Simulation summary

| formula | space group | case | method | result |
|---|---|---|---|---|
| SiO2 | Ima2, no. 46 | (001) biaxial strain, ε = +2% | WC | E_strain 5.199 meV/atom; average of the two in-plane principal stresses (tension taken as positive) 2.345 GPa |
| rhombohedral LaFeO3 | - | (0001) biaxial strain, ε = -3% | CHGNet 0.3.0 (machine-learned potential) | E_strain 18.66 meV/atom; average of the two in-plane principal stresses (tension taken as positive) -8.094 GPa |
| HfPtSe4 | P2/m, no. 10 | (100) biaxial strain, ε = -1.2% | PBE+D3(BJ) | E_strain 2.334 meV/atom; average of the two in-plane principal stresses (tension taken as positive) -1.318 GPa |
| RhPtAl2 | P4/mmm | -2.25% biaxial strain in the (001) plane | PET-MAD-S 1.6 (machine-learned potential) | E_strain 4.518 meV/atom; average of the two in-plane principal stresses (tension taken as positive) -0.369 GPa |
| ordered Sn0.5Ge0.5Se | - | isolated sheet, under an in-plane biaxial strain of +4.5% | LDA | E_strain 27.41 meV/atom; mean in-plane stress (σxx + σyy)/2 (negative in compression) 4.029 N/m |
| zircon-type CeVO4 | - | (100) biaxial strain, ε = +0.8% | SevenNet-l3i5 (machine-learned potential) | E_strain 1.375 meV/atom; average of the two in-plane principal stresses (tension taken as positive) 1.865 GPa |
| Hf2GeSiO8 | Cmm2, no. 35 | +3.6% shear deformation between [001] and [100] | PET-OMat-S (machine-learned potential) | E_strain 4.890 meV/atom; tangential stress 4.055 GPa |
| SiSn | Fmmm | -2.4% biaxial strain in the (010) plane | GGA-PBEsol | E_strain 11.39 meV/atom; average of the two in-plane principal stresses (tension taken as positive) -2.668 GPa |